Task: estimate the DFT-HSE06 result for Re on Si's site in beta-Si3N4 (space group P63/m) (net spin 0 μB at charge -1 and 1 μB at charge -2, in a metastable form at charge -2) (remark: one charge is never the lowest (negative U); the carrier changes its orbital on the way; such barriers missed their lab check, and real ones can be far lower).
Answer: Marcus-theory energy barrier to electron capture, initial charge -1 0.00 eV

Task: estimate the HISS result for a substitutional Mg impurity in elemental silicon-I (total magnetic moment 3 μB for q = +1 and 2 μB for q = 0) (remark: the spin is unsure; such barriers missed their lab check, and real ones can be far lower).
Answer: Marcus-theory energy barrier to electron capture, initial charge +1 1.13 eV, classical barrier for hole capture at charge state 0 (configuration-coordinate diagram) 0.05 eV and non-radiative hole-capture barrier by Marcus theory, starting from charge state 0 0.04 eV

Q: What does HISS give for substitutional B on the Si site adjacent to a vacant Ge site in zinc-blende Si₀.₅Ge₀.₅ (ordered alloy, total magnetic moment 0 μB for q = -1 and 1 μB for q = -2) (remark: the same atoms are lower as another defect; the spin is unsure; a lower electronic state was found; the pair isn't bound at some charges; other motions may carry the capture; such barriers missed their lab check, and real ones can be far lower)?
A: The non-radiative hole-capture barrier by Marcus theory, starting from charge state -2 is 0.90 eV.

Q: What does HISS give for a silicon divacancy in 4H-carborundum (space group P6₃mc, no. 186) (h-site Si next to h-site Si, N↑ − N↓ equivalent to 6 μB with defect charge -2 and 5 μB with defect charge -3, not the ground-state form but a metastable one at charge -2) (remark: the same atoms are lower as another defect; the spin is unsure; the pair isn't bound at some charges; such barriers missed their lab check, and real ones can be far lower)?
A: The Marcus-theory energy barrier to electron capture, initial charge -2 is 0.58 eV.

Q: What does DFT-HSE06 give for substitutional Al on the Hf site adjacent to an interstitial H atom in monoclinic hafnium(IV) oxide (space group P2₁/c, no. 14) (N↑ − N↓ equivalent to 1 μB at q = -1 and 0 μB at q = -2, higher-lying local minimum at q = -1) (remark: one charge is never the lowest (negative U); it has rearranged away from the named sites; one vibration describes it poorly; the host also self-traps holes; such barriers missed their lab check, and real ones can be far lower)?
A: The non-radiative hole-capture barrier by Marcus theory, starting from charge state -2 is 0.12 eV.

Task: estimate the HISS result for substitutional P on the O site in indium gallium zinc oxide (space group P2/m, no. 10) (cation-ordered structure, O site coordinated by 2 Ga + 2 Zn, average distance 2.03 Å, total magnetic moment 0 μB for q = +1 and 1 μB for q = 0, metastable configuration for q = +1) (remark: one charge is never the lowest (negative U); other motions may carry the capture; one vibration describes it poorly; from an extrapolated curve; such barriers missed their lab check, and real ones can be far lower).
Answer: non-radiative hole-capture barrier by Marcus theory, starting from charge state 0 0.02 eV

Q: What does DD-r²SCAN give for substitutional As on the O site in beta-gallium sesquioxide (O site type: 3 × Ga at mean 1.91 Å, spin polarization 1 μB at q = 0 and 0 μB at q = -1) (remark: one charge is never the lowest (negative U); the host also self-traps holes; such barriers missed their lab check, and real ones can be far lower)?
A: The non-radiative hole-capture barrier by Marcus theory, starting from charge state -1 is 1.40 eV.

Q: What does HISS give for substitutional Si on the N site in alpha-gallium mononitride (total magnetic moment 0 μB for q = +3 and 1 μB for q = +2) (remark: it has rearranged away from the named sites; one charge is never the lowest (negative U); the same atoms are lower as another defect; such barriers missed their lab check, and real ones can be far lower)?
A: The Marcus-theory energy barrier to electron capture, initial charge +3 is 0.86 eV, the classical barrier for hole capture at charge state +2 (configuration-coordinate diagram) is 0.55 eV and the non-radiative hole-capture barrier by Marcus theory, starting from charge state +2 is 0.48 eV.

Task: estimate the DD-r²SCAN result for substitutional P on the O site in α-aluminum(III) oxide (N↑ − N↓ equivalent to 1 μB at q = +2 and 0 μB at q = +1, higher-lying local minimum at q = +1) (remark: one charge is never the lowest (negative U); such barriers missed their lab check, and real ones can be far lower).
Answer: non-radiative hole-capture barrier by Marcus theory, starting from charge state +1 0.83 eV

Q: What does HISS give for Be on Si's site in α-quartz SiO2 (space group P3221) (net spin 1 μB at charge +1 and 0 μB at charge 0) (remark: the same atoms are lower as another defect; the spin is unsure; the carrier changes its orbital on the way; such barriers missed their lab check, and real ones can be far lower)?
A: The non-radiative hole-capture barrier by Marcus theory, starting from charge state 0 is 0.02 eV.